G₀W₀@r²SCAN predicts that orthorhombic CaIrB (Cmce, #64) has a lifetime of electrons at 2 eV by G0W0 of 5.7 fs, an inelastic mean free path of electrons at 2 eV by G0W0 of 2.08 nm, an inelastic mean free path of electrons at 5 eV by G0W0 of 0.5 nm, a lifetime of holes at 2 eV by G0W0 of 7.5 fs and an inelastic mean free path of holes at 2 eV by G0W0 of 1.4 nm.

anisotropic Eliashberg theory in r²SCAN predicts that Ti2SiN (P63/mmc) has a superconducting temperature by anisotropic Eliashberg theory in r2SCAN, with any correction for spin-orbit coupling of 0.0 K.

r²SCAN+U gives triclinic Li3Ti2V3O10 (P1, #1) a shear modulus of 64 GPa and a Young's modulus of 158 GPa.

DFT-r2SCAN gives orthorhombic La3AlTe6 (Cmc2_1, #36) a bulk modulus of 38 GPa.

HSE06+D3 predicts that monoclinic diphosphorus tetroxide (C2/c, #15) has a volume of 13 Å³/atom.

r²SCAN+rVV10 gives triclinic CdBiSb (P1, #1) a magnetic moment of 0.0 μB/atom.

DD-RSH-CAM gives zinc metagermanate ilmenite a calculated band gap by DD-RSH-CAM of 5.83 eV.

DFT-r2SCAN predicts that orthorhombic Y3Ni4Ga4 (Immm, #71) has a shear modulus of 32 GPa and a Young's modulus of 87 GPa.

r²SCAN+rVV10 gives trigonal Bi2In2Se5 (P-3m1, #164) a density of 7.09 g/cm³, an energy above competing phases of 59 meV/atom, a cohesive energy of 3.14 eV/atom and a states at Fermi level of 0.16 per eV per atom.

DFT-r2SCAN gives tetragonal BaCu2O2 (I4_1/amd, #141) an electronic permittivity by r2SCAN of 5.54.

DFT-r2SCAN gives orthorhombic Lu2MgS4 (Pnma, #62) a lattice thermal conductivity along a at 300 K by the Boltzmann equation in r2SCAN of 2.91 W/(m K), a lattice thermal conductivity along b at 300 K by the Boltzmann equation in r2SCAN of 4.56 W/(m K), a lattice thermal conductivity along c at 300 K by the Boltzmann equation in r2SCAN of 4.02 W/(m K), a free path beyond which half of the heat is carried at 300 K by the Boltzmann equation in r2SCAN of 94.7 nm, a mean lattice thermal conductivity with one isotope of each element at 300 K by the Boltzmann equation in r2SCAN of 3.85 W/(m K) and a share of the heat-carrying phonons' scattering that is by four-phonon collisions at 300 K by the Boltzmann equation in r2SCAN of 5.5 %.

linear response in LDA gives tetragonal ordered Hf0.2Zr0.8N (I4/m, #87) a largest Stoner factor of 0.32.